Simulation summary

We ran MACE-MPA-0 (machine-learned potential) on a Co dopant on a Cu site (Co_Cu) in AuCuSb2 (space group P-3m1) (1 in every 9 substituted) and found that its substitution energy is -0.21 eV.
When a N dopant on a P site (N_P) (site 4 of 6) in In3Ga2AlP6 (space group Cm) (1 in every 18 substituted) is calculated with HSE06@PBE, the calculated widest gap near the Fermi level is 1.335 eV and the calculated gap between filled and empty levels is 1.335 eV.
We ran AM05 on Hf6ZrC7 (space group R-3m) (remark: doubtful: it includes the strain energy of another functional's geometry) and found that its energy of formation is -1.01 eV per atom.
When the wurtzite magnesium telluride (11-20) surface (11.5-Å-thick slab) is calculated with HSE06 hybrid DFT, the ionization potential is 6.39 eV.
We ran GGA-PBE on a Ti dopant on a vanadium site (Ti_V) in VO (vanadium monoxide) (space group R-3m) (1 in every 16 substituted) and found that its lattice constant a is 3.187 Å, its lattice constant c is 6.569 Å, its mean distance from the doped site to its 6 nearest neighbours is 2.193 Å and its change in volume per atom is 0.230 %.
We ran PW91 on the NaCl-type cadmium selenide (0 0 1) surface (11.5-Å-thick slab) (remark: doubtful) and found that its density of states within about 0.2 eV of the Fermi level is 0.164 states/eV per atom.
As measured, bulk MnBi (low-temperature phase, NiAs type, P63/mmc) has a band gap of 0 eV (metallic, no gap). We ran r2SCAN meta-GGA on the (10-10) face of MnBi (manganese bismuth) (space group P63/mmc) (14.6-Å-thick slab) and found that its calculated band gap is 0.00 eV.
When I substituting for Se (next to 3 W) in TaWSe4 (space group P-6m2) (1 in 16) is calculated with PBE+D3(BJ), the density of states within about 0.4 eV of the Fermi level is 0.341 states/eV per atom.